Calculated properties

CaCd2P2 [P-3m1] was studied in HSE, where its assured DOS mass m_d* for electrons from HSE06 equals 0.14 mₑ, its p-type Fermi surface complexity factor calculated with the HSE06 hybrid functional equals 1.3, its valence-band DOS effective mass m_d* from HSE06 equals 0.69 mₑ, its smallest eigenvalue of the HSE06 hole effective mass tensor equals 0.52 mₑ, its HSE06-calculated hole mass m_h along the highest-mass direction equals 0.60 mₑ and its minimum vertical separation between the two highest valence bands near the VBM (HSE06) equals 0.02 eV.
Ca3AsBr3 [Pm-3m] was studied in a calculation of masses (PBEsol's bands fitted to HSE06's, without spin-orbit coupling), where its assured DOS mass m_d* for electrons from HSE06 equals 1.14 mₑ.
Within a calculation of masses (PBEsol's bands fitted to HSE06's, with spin-orbit coupling), WSeS [P-3m1] is found to have an assured DOS mass m_d* for electrons from HSE06 of 1.98 mₑ.
Within HSE, RaBaZnN2 [P4/nmm] is found to have an assured DOS mass m_d* for electrons from HSE06 of 1.61 mₑ, a p-type Fermi surface complexity factor calculated with the HSE06 hybrid functional of 3.5, a valence-band DOS effective mass m_d* from HSE06 of 2.19 mₑ, a smallest eigenvalue of the HSE06 hole effective mass tensor of 0.64 mₑ, a HSE06-calculated hole mass m_h along the highest-mass direction of 13.43 mₑ and a minimum vertical separation between the two highest valence bands near the VBM (HSE06) of 0.00 eV.